transition-state theory on rev-vdW-DF2//r²SCAN+rVV10 (no better than guessing on published processes) predicts that the initial uptake of HfCl4 after the inhibitor CF3COOH (100 Pa; a layer with a one-molecule gap in each cell wherever it stays) on bare W(110) versus amorphous SiO2 with 4.1 OH per nm² (precursor at 10 Pa) (remark: this method missed its lab check on sticking probabilities; first steps on ideal surfaces, not a film's selectivity; one patch of a glass that a learned potential made; the limits are for a further step that takes 1 s or no time; the slab has a lower form; this approach missed its lab check on selectivity; uptake on W(110) is rough) has a lower bound on the base-10 logarithm of the uptake rate on W(110) relative to SiO<sub>2</sub> at 250 °C of -1.2, a lower bound on the base-10 logarithm of the uptake rate on W(110) relative to SiO<sub>2</sub> at 350 °C of -3.2, an orders of magnitude by which uptake on W(110) is faster than on SiO<sub>2</sub> at 250 °C, upper limit of 0.4 and an orders of magnitude by which uptake on W(110) is faster than on SiO<sub>2</sub> at 350 °C, upper limit of 1.0. LDA predicts that w-Al<sub>0.67</sub>Sc<sub>0.33</sub>N with Be at 18.8% of the metal sites and charge-balancing vacancies at 6.25% of the N sites (stress-free, Al<sub>23</sub>Sc<sub>16</sub>Be<sub>9</sub>N<sub>45</sub> SQS supercell, one configuration, monodomain) (remark: the same calculation in r2SCAN+rVV10 missed its lab check) has a d<sub>33</sub> of 42.6 pm/V, a d<sub>31</sub> of -14.7 pm/V, a d<sub>15</sub> of -0.8 pm/V and a d33,f (clamped film, along c) of 19.67 pm/V. scalar-relativistic LDA gives an isolated neutral Ar–Cd atom pair (lowest state found, E(AB) − E(A) − E(B)) (remark: not checked against measurements) an interaction energy at a separation of 0.25 Å of 9051.7 eV, an interaction energy at a separation of 0.3 Å of 6042.2 eV, an interaction energy at a separation of 0.35 Å of 4124.5 eV, an interaction energy at a separation of 0.4 Å of 2883.5 eV, an interaction energy at a separation of 0.5 Å of 1547.7 eV and an interaction energy at a separation of 0.6 Å of 908.7 eV. r²SCAN on r²SCAN+rVV10 geometries gives intact adsorbed TiBr4 on clean RuAl(110) (surface coverage 1.00 nm⁻²) (remark: partly dissociated, with a bond stretched by over 18%; at best metastable, as a reacted form is lower) a work function after adsorption of 4.85 eV. CCSD(T)//ωB97X-D3(BJ) gives the gas-phase dissociative electron attachment e⁻ + GeMe2I → GeMe2⁻ + I (remark: not checked against measurements) an E<sub>th</sub> (thermochemical, 0 K) of 1.30 eV. rev-vdW-DF2//r²SCAN+rVV10 predicts that aniline adsorbed on Mo(110), with half a layer of O in threefold hollows (2×1) (1.12 nm² cell) (remark: not checked against measurements) has an adsorption energy of the intact molecule, negative when bound of -1.22 eV. LAK with a full core hole on r²SCAN geometries gives an O atom (neighbours Ga at 1.78 Å (which has 4 O), In at 2.06 Å (6 O), In at 2.08 Å (5 O)) in In-Ga-O in the amorphous phase (In:Ga at. ratio 3:1) (defect-free, melt-quenched sample 4, broadened by 1 eV, energy scale aligned to the experimental peak of ZnO) (remark: not checked against measurements; a learned potential made the glass) a cross section at the 1st of 3 maxima in the O K-edge NEXAFS spectrum of 0.99 Mb, a maximum cross-section σ<sub>max</sub> of O K-edge absorption peak 2 of 3 of 0.65 Mb and an O K-edge XANES peak cross-section (peak 3 of 3) of 0.46 Mb. r²SCAN+rVV10 predicts that the reaction Si-H + H2O → Si-OH + H2 of one molecule with one Si-H bond in amorphous Si<sub>40</sub>C<sub>44</sub>H<sub>60</sub> (SiC:H, [H] = 42 at.%) (at one typical bond of length 1.48 Å, where the Si under attack is bound to H at 1.48 Å and three C at 1.87, 1.89 and 1.90 Å, and the departing H to 1 Si) (remark: this method missed its lab check on reaction energies; the glass is a bond-switching model) has a ΔG of reaction with the byproduct outgassed at 25 °C, 1 bar per gas of -0.77 eV, a ΔG of reaction with the byproduct outgassed at 400 °C, 1 bar per gas of -0.66 eV and a ΔG of reaction with the byproduct outgassed at 900 °C, 1 bar per gas of -0.57 eV. r2SCAN gives an O atom (bonded to 1 In, 1 Ga and 2 Zn; 3.44 Å from the defect) at interstitial H (charge -1; as a hydroxyl; nearest metals Zn at 2.6 Å, In at 2.8 Å, Ga at 2.9 Å, Ga at 2.9 Å and In at 3.1 Å) in low-density amorphous InGaZnO<sub>4</sub> (5.53 g/cm³) (remark: such values missed their lab check; a learned potential made the glass; it may ionize in a larger cell; metals trap two of the electrons, and in HSE06 such forms are almost never as stable as charge +1) an oxygen-17 quadrupolar coupling C_Q of -3.56 MHz and a η<sub>Q</sub> of 0.88. RPBE//rev-vdW-DF2 gives the splitting of the cyclic adsorbate CH<sub>2</sub>CHCHCHCHCH into adsorbed C<sub>6</sub>H<sub>6</sub> and one hydrogen adatom on the (111) face of rhodium an E<sub>TS</sub> − E<sub>IS</sub>, with the adsorbed reactant as initial state of 0.44 eV. harmonic transition-state theory on RPBE//rev-vdW-DF2 predicts that CH<sub>3</sub>C* → CH<sub>2</sub>C* + H* on Ni/Si-terminated NiSi(111) has a log10(k<sub>f</sub>/s⁻¹) at 200 °C of 2.7, a log10(k<sub>f</sub>/s⁻¹) at 300 °C of 4.4, a log10(k<sub>f</sub>/s⁻¹) at 400 °C of 5.7 and a log10(k<sub>rev</sub>/s⁻¹) at 300 °C, per site at unit coverages of 3.2. LAK ΔSCF on r²SCAN geometries gives an O atom (neighbours Ga at 1.82 Å (which has 5 O), Zn at 1.93 Å (4 O), In at 2.11 Å (5 O); 2.78 Å from the defect) at an O vacancy (charge +2; the missing O was bonded to 2 In and 1 Zn; nearest metals In at 2.6 Å, In at 2.6 Å, Zn at 2.9 Å, Ga at 3.1 Å and In at 3.5 Å) in amorphous 3:1:1 indium-gallium-zinc oxide (remark: not checked against measurements; a learned potential made the glass; includes a lasting rearrangement of the glass; without the cell's charged background, about 0.2 eV higher per unit of positive charge) an O 1s core-level shift (CLS) from the mean O binding energy in the pristine film of -0.34 eV. HSE06 predicts that a Mo<sub>Al</sub> center in Al<sub>7</sub>BN<sub>8</sub> (#8) (ordered alloy, 4b site with 4 N nearest neighbors at an average distance of 1.90 Å, chemical potentials set to those of the pure elements) (remark: a hybrid suits this metal reservoir poorly; not checked against measurements) has an energy of defect formation with the Fermi level at the gap centre of 4.19 eV, a lowest-formation-energy charge state at midgap of 1 e, a defect formation energy of the +3 charge state for E<sub>F</sub> at the valence band edge of -1.98 eV, a defect formation energy of the +2 charge state for E<sub>F</sub> at the valence band edge of -0.47 eV, a defect formation energy of the +1 charge state for E<sub>F</sub> at the valence band edge of 1.66 eV and a defect formation energy of the 0 charge state for E<sub>F</sub> at the valence band edge of 4.92 eV. ωB97X-D3(BJ) gives the gas-phase ligand-exchange reaction TaCl<sub>5</sub> + Zn(C<sub>2</sub>H<sub>5</sub>)<sub>2</sub> → Ta(C<sub>2</sub>H<sub>5</sub>)Cl<sub>4</sub> + Zn(C<sub>2</sub>H<sub>5</sub>)Cl a reaction entropy ΔS<sub>r</sub> (298 K, 1 bar) of 4.4 J/(mol K) and a ΔZPE of reaction of 2.5 kJ/mol. PBEsol on HSE06 geometries gives a Cr<sub>Ga</sub> center in hexagonal GaN (charge 0, spin 3/2, about C1 symmetry, nucleus: Ga with 4 N at 1.94 to 1.96 Å, 3.16 Å from the atom with the most spin) a ⁶⁹Ga quadrupole coupling constant of 6.13 MHz and a local spin population from Voronoi analysis of 0.007 electrons. optB88-vdW//rev-vdW-DF2 gives Ru(EtCp)2 adsorbed on Ru(10-15) precovered with 1.2 (EtCp) per nm² (periodic surface cell of 1.69 square nanometres) (remark: the same calculation in rev-vdW-DF2 missed its lab check on clean surfaces; an adsorbed state may be short-lived) an energy of adsorption (negative = exothermic) of -2.33 eV and a change in E<sub>ads</sub> with respect to the pristine surface (positive = less strongly bound) of 0.52 eV.